Formula	Space group	Case	Theory	Bulk modulus B [GPa]
AlPtLu2	Amm2, No. 38	-	DFT (PBEsol)	90
AuCs3Br2	I4/mmm, No. 139	-	rev-vdW-DF2	11
TaNb3AsBi3	Pmm2	-	DFT (PBEsol)	133
Sr3GaO	Pm-3m	-	PET-OMAD-S (machine-learned potential)	41
CsRb4H5	R-3m, No. 166	-	optB88-vdW	16
Cu4ZnNb	F-43m, No. 216	-	PET-OMat-S (machine-learned potential)	138
Fe4TiSc	F-43m, No. 216	-	PET-OMat-S (machine-learned potential)	132
Al2GaAgCa	I4mm, No. 107	-	DFT (PBEsol)	72
HfRuCoSi	F-43m	-	HSEsol	220
RaBaSe2	P4/mmm, No. 123	1/1 superlattice	DFT (PBEsol)	39
BaLaCuO4	I4mm	-	DFT (PBEsol)	135
Al2Zn4Cd	C2/m, No. 12	-	PET-OMAD-S (machine-learned potential)	71
Ag3LiI4	I-42m, No. 121	-	DFT (PBEsol)	26
Hf4Si3Ge	Pm	-	DFT (PBEsol)	155
SnZn3Mg3O8	C2/m, No. 12	-	DFT (PBEsol)	141
Zn5STe4	I-4	-	DFT-LDA	60